DFT results

## wurtzite Al0.67Sc0.33N with Lu on 12.5% of the cation sites, stress-free, one quasi-random Al26Sc16Lu6N48 cell
r²SCAN+rVV10 results
remark: the same calculation in HSE06 missed its lab check
calculated band gap E<sub>g</sub> (counting any defect levels): 3.42 eV

## gaseous ZnMe2(NH3), name: amminedimethylzinc
ωB97X-D3(BJ) results
Zn(center)–C(ligand) distance: 1.970 Å
Zn–N distance: 2.350 Å
θ(C–Zn–C): 162 degrees
carbon–zinc–nitrogen angle: 99 degrees

## niobium at the coincidence-lattice interface of molybdenum (110) with the titanium-terminated (111) face of TiN, ground-state solute site, one solute per 0.98 nm² of interface, lattice-matched at 14:13 surface cells with a 0.8° twist, TiN strained by 0.2% and -2.7%
DFT (r2SCAN) results
remark: an idealized interface, with no sites tried inside the TiN
closest Nb-Mo separation at the solute atom: 2.70 Å
Q<sub>Bader</sub>(Nb solute): 0.69 e
Hirshfeld magnetic moment on the Nb solute atom: 0.00 Bohr magnetons
Voronoi volume of the Nb solute: 15.9 Å³

## the product complex of the gas-phase ligand exchange TaBr5 + Al(CH3)2Cl → TaBr4Cl + Al(CH3)2Br, singlet
ωB97X-D3(BJ) results
Al-Br bond distance (bond that forms during the reaction): 2.45 Å
Mayer bond order (MBO) of the Al–Br bond created during the reaction: 0.58

## Mo(110)-(2×1) with 0.5 ML of O in threefold hollow sites, O atom (bonded to H and C, and to 2 Mo of the surface) of intact adsorbed hexafluoroacetylacetone (enol), coverage 0.89 × 10¹⁴ cm⁻²
RPBE ΔSCF on r²SCAN+rVV10 geometries results
remark: its lab check passed, but had no case like this; at best metastable, as a reacted form is lower
O 1s core-level binding energy (CLBE, Fermi-level reference, aligned to one measured peak): 533.70 eV

## perovskite-phase SrTiO<sub>3</sub> with Hf occupying 3 of the Ti sites in 8 formula units, one SQS realization, zero-stress geometry, s.g. P1, a ≤ b ≤ c in pseudocubic notation
DFT (PBEsol) results
remark: the same calculation in PBEsol on the r2SCAN+rVV10 structure missed its lab check
ion-clamped dielectric constant in the a direction: 5.28
clamped-ion permittivity along the b axis: 5.29
cc component of the high-frequency dielectric tensor ε<sub>∞</sub>: 5.35

## brookite TiO2 with 7 Sn for Ti in 8 formula units, one quasi-random cell, stress-free
DFT (PBEsol) results
remark: the same calculation in r2SCAN+rVV10 missed its lab check; these methods wrongly put other TiO2 phases below rutile; the brookite cell's phonons weren't tested
relative energy (rutile = 0): 133.2 meV per formula unit

## cubic diamond (C), (Vac<sub>C</sub>–Vac<sub>C</sub>) defect complex, Q = 0, S = 1, ~C2
PBEsol on HSE06 geometries results
remark: such values missed their lab check; the ground state is unsure; may be spin-contaminated; not corrected for spin contamination; values under 150 MHz may be the supercell's
spin-spin contribution to the zero-field splitting D: 682 MHz
unsigned ZFS E value (electron spin dipolar term only): 83 MHz

## slab model of the orthorhombic Pca21 ZrO<sub>2</sub> (011) surface (free-standing, 6 cation layers), polar direction c, 38 Å² surface cell with 1 H⁺ attached to the negative face and 1 OH⁻ to the positive face
LDA on r²SCAN+rVV10 geometries results
remark: not checked against measurements; rough, as the bare film leaves this phase
ΔE per surface charge pair added by H<sub>2</sub>O uptake, vs. the bare slab (negative if favorable): -0.787 eV

## polar o-Hf<sub>0.5</sub>Zr<sub>0.5</sub>O<sub>2</sub> co-doped on the cation sublattice with Ca (6.25%) and Nb (12.5%), zero stress, single Hf<sub>13</sub>Zr<sub>13</sub>Nb<sub>4</sub>Ca<sub>2</sub>O<sub>64</sub> SQS, homogeneous polarization switching via the tetragonal phase
r²SCAN+rVV10 results
remark: not checked against measurements; the tetragonal structure is no minimum here, so the path may pass by others
energy barrier for polarization reversal: 46.5 meV per formula unit
energy of the switched state relative to the initial state, with the dopant sites unchanged: -17.1 meV per formula unit
spontaneous polarization P<sub>s</sub> (half the switched charge along c): 53.6 μC/cm²

## O-deficient, Zn-doped monoclinic Hf<sub>0.5</sub>Zr<sub>0.5</sub>O<sub>2</sub> (P21/c), 3.12% of cation sites holding Zn and 1.56% of O sites empty for charge neutrality, coherent with the (001) plane of the polar phase at +2% biaxial strain, in its own most stable orientation, one SQS supercell (Zr<sub>16</sub>Hf<sub>15</sub>ZnO<sub>63</sub>)
r²SCAN+rVV10 results
CN_eff(O): 3.4
average bond length of O: 2.130 Å

## Ga-substituted polar orthorhombic Hf<sub>0.5</sub>Zr<sub>0.5</sub>O<sub>2</sub> with Ga on 18.8% of cation sites and 4.69% of the O sites vacant to compensate it, zero stress, single Hf<sub>13</sub>Zr<sub>13</sub>Ga<sub>6</sub>O<sub>61</sub> SQS, lowest-energy unconstrained switching path found, 32 f.u. reversed
r²SCAN+rVV10 results
remark: not checked against measurements
energy barrier for polarization reversal: 76.5 meV per formula unit

## the aqueous cleavage of the Si-Si bond of Si(OH)-Si under the dimer of a nine-atom cage cut from Si(100) and capped with H (a cluster model of silicon) by F⁻, 3 further explicit waters, etchant at 1 mol/L, associative path
PBE0-D3(BJ)/SMD//B3LYP-D4 results
remark: this method missed its lab check
Gibbs energy ΔG of the post-reactive complex relative to the reactants at infinite separation (25 °C): -36.3 kJ mol⁻¹

## amorphous InGaZnO4, O atom (bonded to 2 In and 1 Zn; 1.61 Å from the defect) at interstitial H (charge -1; as a hydroxyl; nearest metals Ga at 2.6 Å, Zn at 2.6 Å, Zn at 2.8 Å, In at 2.9 Å and In at 3.1 Å)
LAK on r²SCAN geometries results
remark: such values missed their lab check; a learned potential made the glass; metals trap two of the electrons, and in HSE06 such forms are almost never as stable as charge +1
electric quadrupole coupling constant C_Q of the O-17 nucleus: 2.84 MHz

## dissociative ionization of gaseous WH<sub>2</sub>F<sub>3</sub> into WH<sub>2</sub>F<sub>2</sub> + F⁺ + 2 e⁻ by electron impact
ωB97M-V//ωB97X-D3(BJ) results
remark: not checked against measurements; a ground state's spin is unsure
thermochemical onset at 0 K: 22.13 eV

## RuCp2 adsorbed on 4H-SiC(0001), with one H on each top Si atom, coverage 1.02 per nm², intact
RPBE-D3//r²SCAN+rVV10 results
remark: not checked against measurements
E<sub>ads</sub> (negative for stable adsorption): -0.42 eV